First-principles data

Hg2PI (space group #160) by PBE+D3(BJ) -> lattice constant a 4.374 Å, lattice constant c 23.00 Å, density 7.308 g/cm³, mean distance to the nearest neighbour 2.614 Å, shortest distance from Hg to its first shell of neighbours 2.443 Å, longest distance from Hg to its first shell of neighbours 2.530 Å
TaW3O8 (space group #47) by DFT-PBE -> lattice constant a 2.747 Å, lattice constant b 7.062 Å, lattice constant c 7.077 Å, density 10.41 g/cm³, mean distance to the nearest neighbour 1.998 Å, shortest distance from W to its first shell of neighbours 1.982 Å
Mg17La2Mn4 (space group #8) by DFT-PBE -> lattice constant a 10.14 Å, lattice constant b 14.49 Å, lattice constant c 8.641 Å, β of the conventional cell 125.1 °
SbI4 (space group #74) by PBE+D3(BJ) -> lattice constant a 8.410 Å, lattice constant b 8.535 Å, lattice constant c 10.70 Å, density 5.441 g/cm³, mean distance to the nearest neighbour 3.011 Å
Zr3V3C (space group #227) by DFT-PBE -> lattice constant a 12.23 Å
MnFe2PdNi8 (space group #47) by DFT (LDA) -> lattice constant a 3.499 Å, lattice constant b 3.503 Å, lattice constant c 10.49 Å, density 9.592 g/cm³, mean distance to the nearest neighbour 2.436 Å
SnSiO4 (space group Pmmm), at 10 GPa by DFT-PBE -> lattice constant a 2.950 Å, lattice constant b 6.319 Å, lattice constant c 6.428 Å, density 5.842 g/cm³, mean distance to the nearest neighbour 1.867 Å, shortest distance from Sn to its first shell of neighbours 1.934 Å
GeSi2N4 (space group #11), -0.8% isotropic strain within the (001) plane by DFT-PBE -> lattice constant a 7.727 Å, lattice constant b 2.959 Å, lattice constant c 7.839 Å, density 3.929 g/cm³, mean distance to the nearest neighbour 1.753 Å, shortest distance from N to its first shell of neighbours 1.736 Å
SnSi2CGe2 (space group #44), +0.8% [010] uniaxial strain by DFT (LDA) -> lattice constant a 3.766 Å, lattice constant b 11.22 Å, lattice constant c 5.304 Å, density 4.922 g/cm³, mean distance to the nearest neighbour 2.103 Å, shortest distance from C to its first shell of neighbours 1.878 Å
Ba4SrSn5O15 (space group P4/mmm) by DFT-r2SCAN -> lattice constant a 4.122 Å, lattice constant c 20.61 Å, density 6.975 g/cm³, mean distance to the nearest neighbour 2.226 Å
Zr2NbN3 (space group #164), +3.6% isotropic strain within the (11-20) plane by DFT-PBE -> lattice constant a 3.281 Å, lattice constant c 8.106 Å, density 7.199 g/cm³, mean distance to the nearest neighbour 2.273 Å, shortest distance from Nb to its first shell of neighbours 2.253 Å, longest distance from Nb to its first shell of neighbours 2.318 Å
TiV4Si3 (space group #140), -1.5% isotropic strain within the (001) plane by DFT-PBE -> lattice constant a 9.396 Å, lattice constant c 4.772 Å, density 5.295 g/cm³, mean distance to the nearest neighbour 2.447 Å, shortest distance from Ti to its first shell of neighbours 2.386 Å, longest distance from Ti to its first shell of neighbours 2.550 Å